DFT results

- orthorhombic CaGe$_2$O$_5$, gold-on-germanium substitution (6-fold site), 1 in 8: HSE06 substitutional energy 6.96 eV
- Al$_4$Mo (Cm), zinc-on-aluminum substitution (site 1 of 7), 1 in 24: r²SCAN substitutional energy 0.99 eV
- C54 Si$_2$Ti, tin-on-titanium substitution, 1 in 12: r²SCAN-L (remark: doubtful: it includes the strain energy of another functional's geometry) substitutional energy 4.86 eV
- Hf2Si (I4/mcm), W substituting for Hf, 1 in 16: PET-OMAD-S (machine-learned potential) substitutional energy 0.94 eV
- NbV$_4$Zr (F-43m), scandium-on-zirconium substitution, 1 in 4: HSE06 (remark: doubtful: it includes the strain energy of another functional's geometry) substitutional energy 0.95 eV
- Cu$_3$S$_4$Sb (Pmn2$_1$), ruthenium-on-antimony substitution, 1 in 4: PBEsol substitutional energy 0.14 eV
- Sc2GeSe4 (R3m), S substituting for Se (site 1 of 4), 1 in 16: r²SCAN+rVV10 substitutional energy -0.06 eV
- ZnSiO3 (Ibam), Ga substituting for Si, 1 in 8: r²SCAN+rVV10 (remark: doubtful: it includes the strain energy of another functional's geometry) substitutional energy 5.72 eV
- AuMg$_7$ (Fm-3m), cadmium-on-magnesium substitution (next to 12 Mg), 1 in 56: PET-OMat-S (machine-learned potential) substitutional energy -0.47 eV
- ordered SrPd$_2$Ge$_{1.5}$Si$_{0.5}$ (P-4m2), copper-on-palladium substitution (site 3 of 3), 1 in 16: r²SCAN substitutional energy 0.88 eV
- Co$_7$Ge$_6$Zr$_4$ (Im-3m), lead-on-germanium substitution, 1 in 12: HSE06 substitutional energy 2.27 eV
- ordered AgInSe$_{1.5}$Te$_{0.5}$ (C2), arsenic-on-tellurium substitution, 1 in 4: LDA (remark: doubtful: it includes the strain energy of another functional's geometry) substitutional energy 0.98 eV
- BiTi$_6$Zn (Pm-3), antimony-on-bismuth substitution, 1 in 4: r²SCAN substitutional energy -1.16 eV
- trirutile O$_6$V$_2$W, cadmium-on-tungsten substitution, 1 in 4: PBEsol substitutional energy 2.32 eV
- Ga$_4$Ir$_2$Sc (R-3m), zinc-on-gallium substitution (10-fold site), 1 in 16: PET-OMAD-S (machine-learned potential) substitutional energy 0.49 eV
- Hf5S8 (R-3m), Cl substituting for S (3-fold site), 1 in 16: MACE-MPA-0 (machine-learned potential) substitutional energy 0.08 eV
- Al2AsSb (Cm), Se substituting for Sb (site 1 of 3), 1 in 8: TM (remark: doubtful: it includes the strain energy of another functional's geometry) substitutional energy -1.23 eV
- Ba$_4$O$_9$Ta$_2$ (P6$_3$/m), sulfur-on-oxygen substitution (5-fold site), 1 in 18: r²SCAN substitutional energy 2.92 eV
- rutile GeO$_2$ (P4$_2$/mnm), platinum-on-germanium substitution, 1 in 8: r²SCAN substitutional energy 3.73 eV
- PbZrO3 (Pbam), S substituting for O (site 5 of 5), 1 in 24: optB86b-vdW (remark: doubtful: it includes the strain energy of another functional's geometry) substitutional energy 3.18 eV
- CGe$_6$ (C2/m), arsenic-on-germanium substitution (site 5 of 6), 1 in 24: PET-OMAD-S (machine-learned potential) substitutional energy 0.22 eV
- B2 PdCu (Pm-3m), Sn substituting for Cu, 1 in 16: PBEsol substitutional energy -2.04 eV
- 1T-PdSe2 (P-3m1), Ni substituting for Pd, 1 in 9: PET-OMat-S (machine-learned potential) (remark: doubtful: it includes the strain energy of another functional's geometry) substitutional energy 0.11 eV
- ordered In$_{0.5}$Al$_{0.5}$N (Pmm2), silicon-on-indium substitution (site 1 of 2), 1 in 12: r²SCAN substitutional energy -2.00 eV
- W2Ir5Pt (Amm2), Ag substituting for Ir (site 2 of 3), 1 in 20: PBEsol substitutional energy 1.85 eV
- CuAl3 (I4/mmm), Ga substituting for Al (site 1 of 2), 1 in 24: r²SCAN+SOC substitutional energy 0.10 eV
- AgCu$_4$Sn (F-43m), lead-on-tin substitution, 1 in 4: MS2 (remark: doubtful: it includes the strain energy of another functional's geometry) substitutional energy 0.77 eV
- Ir$_5$MgW$_4$ (P4/mmm), tantalum-on-tungsten substitution (site 1 of 2), 1 in 16: BEEF-vdW (remark: doubtful: it includes the strain energy of another functional's geometry) substitutional energy -0.60 eV
- CSScY (R3m), silicon-on-carbon substitution, 1 in 13: optB86b-vdW (remark: doubtful: it includes the strain energy of another functional's geometry) substitutional energy 1.09 eV
- 2H-NbSe$_2$, germanium-on-selenium substitution, 1 in 16: r²SCAN+D3(BJ) substitutional energy 2.74 eV
- CdHg$_4$Te$_7$Zn$_2$ (Imm2), selenium-on-tellurium substitution (site 3 of 7), 1 in 14: r²SCAN substitutional energy -0.23 eV
- HfNiP (Pnma), V substituting for Hf, 1 in 8: HSE06 substitutional energy 1.21 eV